When AlB2N2P (space group #119) is calculated with DFT-r2SCAN, the elastic constant C13 is 133.9 GPa, the elastic constant C33 is 415.0 GPa, the elastic constant C44 is 203.2 GPa, the Poisson's ratio (Hill average) is 0.186, the Vickers hardness (empirical estimate) is 26.54 GPa and the longitudinal speed of sound in a polycrystal is 11.96 km/s.

We ran DFT-PBEsol on Sr2Li2CoO2S2 (space group #139) and found that its elastic constant C13 is 40.67 GPa, its elastic constant C33 is 99.95 GPa, its elastic constant C44 is 41.12 GPa, its largest spin moment on one atom is 1.623 μB, its Poisson's ratio (Hill average) is 0.245 and its longitudinal speed of sound in a polycrystal is 5.726 km/s.

When BeMg3Te4 (space group #121) is calculated with DFT-PBEsol, the elastic constant C13 is 34.44 GPa, the elastic constant C33 is 54.00 GPa, the elastic constant C44 is 20.79 GPa, the Poisson's ratio (Hill average) is 0.332, the longitudinal speed of sound in a polycrystal is 3.901 km/s and the transverse speed of sound in a polycrystal is 1.958 km/s.

When Eu3Mg2Cu2P4 (space group P-3m1) is calculated with DFT-r2SCAN, the elastic constant C13 is 37.42 GPa, the elastic constant C33 is 104.8 GPa, the elastic constant C44 is 52.54 GPa, the largest spin moment on one atom is 6.864 μB, the Poisson's ratio (Hill average) is 0.206 and the longitudinal speed of sound in a polycrystal is 4.945 km/s.

We ran DFT-PBEsol on Zn3SeTe2 (space group I-4m2) and found that its elastic constant C13 is 43.88 GPa, its elastic constant C33 is 73.82 GPa, its elastic constant C44 is 33.63 GPa, its Poisson's ratio (Hill average) is 0.300, its longitudinal speed of sound in a polycrystal is 3.956 km/s and its transverse speed of sound in a polycrystal is 2.112 km/s.

When LiSr2CuO4 (space group #123) is calculated with DFT-HSE06, the elastic constant C13 is 37.69 GPa, the elastic constant C33 is 189.7 GPa, the elastic constant C44 is 47.37 GPa, the Poisson's ratio (Hill average) is 0.273, the longitudinal speed of sound in a polycrystal is 5.922 km/s and the transverse speed of sound in a polycrystal is 3.308 km/s.

We ran DFT-PBEsol on RuNi5Sn2 (space group I4/mmm) and found that its elastic constant C13 is 156.8 GPa, its elastic constant C33 is 253.5 GPa, its elastic constant C44 is 102.4 GPa, its largest spin moment on one atom is 0.366 μB, its Poisson's ratio (Hill average) is 0.326 and its longitudinal speed of sound in a polycrystal is 5.426 km/s.

We ran DFT-PBEsol on TaCo2Cu (space group #123) and found that its elastic constant C13 is 204.4 GPa, its elastic constant C33 is 350.9 GPa, its elastic constant C44 is 154.2 GPa, its Drude plasma energy (mean over directions) is 2.789 eV, its Drude plasma energy (in the basal plane) is 2.885 eV and its Drude plasma energy (along c) is 2.587 eV.

When ZrPt2Zn (space group #123) is calculated with DFT-HSE06, the elastic constant C13 is 146.1 GPa, the elastic constant C33 is 296.8 GPa, the elastic constant C44 is 60.06 GPa, the Poisson's ratio (Hill average) is 0.343, the longitudinal speed of sound in a polycrystal is 4.431 km/s and the transverse speed of sound in a polycrystal is 2.164 km/s.

When Mg3Zn4S7 (space group #160) is calculated with DFT-PBEsol, the elastic constant C13 is 43.01 GPa, the elastic constant C33 is 122.3 GPa, the elastic constant C44 is 19.45 GPa, the Poisson's ratio (Hill average) is 0.337, the longitudinal speed of sound in a polycrystal is 5.616 km/s and the transverse speed of sound in a polycrystal is 2.787 km/s.

We ran DFT-PBEsol on VZn2Ga (space group #123) and found that its elastic constant C13 is 85.91 GPa, its elastic constant C33 is 231.1 GPa, its elastic constant C44 is 94.08 GPa, its Drude plasma energy (mean over directions) is 4.180 eV, its Drude plasma energy (in the basal plane) is 4.254 eV and its Drude plasma energy (along c) is 4.030 eV.

We ran DFT-PBEsol on CsKLi2Te2 (space group #99) and found that its elastic constant C13 is 11.76 GPa, its elastic constant C33 is 19.92 GPa, its elastic constant C44 is 6.86 GPa, its Poisson's ratio (Hill average) is 0.264, its longitudinal speed of sound in a polycrystal is 2.788 km/s and its transverse speed of sound in a polycrystal is 1.580 km/s.

When Cs2ZnSnTe4 (space group #121) is calculated with DFT-PBEsol, the elastic constant C13 is 7.41 GPa, the elastic constant C33 is 49.66 GPa, the elastic constant C44 is 7.46 GPa, the Poisson's ratio (Hill average) is 0.282, the longitudinal speed of sound in a polycrystal is 2.328 km/s and the transverse speed of sound in a polycrystal is 1.282 km/s.

When Zn4SSeTe2 (space group #156) is calculated with DFT-PBEsol, the elastic constant C13 is 34.81 GPa, the elastic constant C33 is 111.1 GPa, the elastic constant C44 is 22.18 GPa, the Poisson's ratio (Hill average) is 0.304, the longitudinal speed of sound in a polycrystal is 4.162 km/s and the transverse speed of sound in a polycrystal is 2.210 km/s.

When Gd5In (space group #123) is calculated with DFT-PBEsol, the elastic constant C13 is 36.13 GPa, the elastic constant C33 is 53.63 GPa, the elastic constant C44 is 37.83 GPa, the largest spin moment on one atom is 7.305 μB, the Poisson's ratio (Hill average) is 0.264 and the longitudinal speed of sound in a polycrystal is 2.868 km/s.

We ran rVV10 on ZrTeHCl (space group R3m) and found that its elastic constant C13 is 11.00 GPa, its elastic constant C33 is 41.04 GPa, its elastic constant C44 is 8.54 GPa and its Poisson's ratio (Hill average) is 0.257.

When TiWAl (space group #107) is calculated with DFT-PBEsol, the elastic constant C13 is 120.3 GPa, the elastic constant C33 is 232.0 GPa, the elastic constant C44 is 99.70 GPa, the Drude plasma energy (mean over directions) is 3.413 eV, the Drude plasma energy (in the basal plane) is 3.872 eV and the Drude plasma energy (along c) is 2.227 eV.

When In3GaAl2P6 (space group #156) is calculated with DFT-PBEsol, the elastic constant C13 is 39.58 GPa, the elastic constant C33 is 155.8 GPa, the elastic constant C44 is 30.61 GPa, the Poisson's ratio (Hill average) is 0.285, the Vickers hardness (empirical estimate) is 5.684 GPa and the longitudinal speed of sound in a polycrystal is 5.613 km/s.

When Cd5S2Se2Te (space group #119) is calculated with DFT-PBEsol, the elastic constant C13 is 46.62 GPa, the elastic constant C33 is 62.07 GPa, the elastic constant C44 is 22.02 GPa, the Poisson's ratio (Hill average) is 0.365, the longitudinal speed of sound in a polycrystal is 3.681 km/s and the transverse speed of sound in a polycrystal is 1.697 km/s.

We ran DFT-PBEsol on MgAl2Te4 (space group #82) and found that its elastic constant C13 is 24.79 GPa, its elastic constant C33 is 42.39 GPa, its elastic constant C44 is 23.38 GPa, its Poisson's ratio (Hill average) is 0.272, its longitudinal speed of sound in a polycrystal is 3.338 km/s and its transverse speed of sound in a polycrystal is 1.868 km/s.

When CsAgTe (space group #194) is calculated with DFT-PBEsol, the elastic constant C13 is 11.01 GPa, the elastic constant C33 is 31.22 GPa, the elastic constant C44 is 11.76 GPa, the Poisson's ratio (Hill average) is 0.266, the longitudinal speed of sound in a polycrystal is 2.880 km/s and the transverse speed of sound in a polycrystal is 1.625 km/s.

When BeZn3TeS3 (space group #160) is calculated with GAM, the elastic constant C13 is 28.99 GPa, the elastic constant C33 is 119.2 GPa, the elastic constant C44 is 30.67 GPa, the Poisson's ratio (Hill average) is 0.257, the longitudinal speed of sound in a polycrystal is 4.981 km/s and the transverse speed of sound in a polycrystal is 2.850 km/s.

When InAl6N7 (space group #160) is calculated with DFT-r2SCAN, the elastic constant C13 is 83.93 GPa, the elastic constant C33 is 446.1 GPa, the elastic constant C44 is 91.10 GPa, the Poisson's ratio (Hill average) is 0.261, the Vickers hardness (empirical estimate) is 16.87 GPa and the longitudinal speed of sound in a polycrystal is 9.290 km/s.

We ran DFT-PBEsol on In3Al2P4Sb (space group #160) and found that its elastic constant C13 is 37.34 GPa, its elastic constant C33 is 127.6 GPa, its elastic constant C44 is 29.30 GPa, its Poisson's ratio (Hill average) is 0.285, its Vickers hardness (empirical estimate) is 5.055 GPa and its longitudinal speed of sound in a polycrystal is 5.104 km/s.

We ran DFT-PBEsol on NaTl2NbSe4 (space group I-42m) and found that its elastic constant C13 is 13.32 GPa, its elastic constant C33 is 39.55 GPa, its elastic constant C44 is 2.55 GPa, its Poisson's ratio (Hill average) is 0.377, its longitudinal speed of sound in a polycrystal is 2.309 km/s and its transverse speed of sound in a polycrystal is 1.025 km/s.

When Ga3InS6 (space group #146) is calculated with DFT-PBEsol, the elastic constant C13 is 52.95 GPa, the elastic constant C33 is 141.8 GPa, the elastic constant C44 is 20.04 GPa, the Poisson's ratio (Hill average) is 0.355, the longitudinal speed of sound in a polycrystal is 5.304 km/s and the transverse speed of sound in a polycrystal is 2.515 km/s.

We ran DFT-PBEsol on CdHgZn4S6 (space group P3m1) and found that its elastic constant C13 is 47.31 GPa, its elastic constant C33 is 137.2 GPa, its elastic constant C44 is 21.42 GPa, its Poisson's ratio (Hill average) is 0.337, its longitudinal speed of sound in a polycrystal is 4.549 km/s and its transverse speed of sound in a polycrystal is 2.257 km/s.

When NaCaP (space group #189) is calculated with DFT-PBEsol, the elastic constant C13 is 22.64 GPa, the elastic constant C33 is 100.1 GPa, the elastic constant C44 is 34.69 GPa, the Poisson's ratio (Hill average) is 0.206, the longitudinal speed of sound in a polycrystal is 6.191 km/s and the transverse speed of sound in a polycrystal is 3.766 km/s.

We ran DFT-HSE06 on Sn3Si5 (space group #121) and found that its elastic constant C13 is 48.60 GPa, its elastic constant C33 is 119.6 GPa, its elastic constant C44 is 58.70 GPa, its Poisson's ratio (Hill average) is 0.227, its Vickers hardness (empirical estimate) is 7.262 GPa and its longitudinal speed of sound in a polycrystal is 5.763 km/s.

We ran DFT-PBEsol on Ba3Lu4O9 (space group #148) and found that its elastic constant C13 is 63.60 GPa, its elastic constant C33 is 232.1 GPa, its elastic constant C44 is 44.72 GPa, its Poisson's ratio (Hill average) is 0.295, its longitudinal speed of sound in a polycrystal is 4.882 km/s and its transverse speed of sound in a polycrystal is 2.633 km/s.

When RhPt2Zn (space group #119) is calculated with DFT-PBEsol, the elastic constant C13 is 204.3 GPa, the elastic constant C33 is 321.8 GPa, the elastic constant C44 is 107.5 GPa, the Drude plasma energy (mean over directions) is 3.836 eV, the Drude plasma energy (in the basal plane) is 4.138 eV and the Drude plasma energy (along c) is 3.144 eV.

When RuPt2Zn (space group #123) is calculated with DFT-PBEsol, the elastic constant C13 is 205.8 GPa, the elastic constant C33 is 329.9 GPa, the elastic constant C44 is 109.6 GPa, the Drude plasma energy (mean over directions) is 5.682 eV, the Drude plasma energy (in the basal plane) is 5.554 eV and the Drude plasma energy (along c) is 5.928 eV.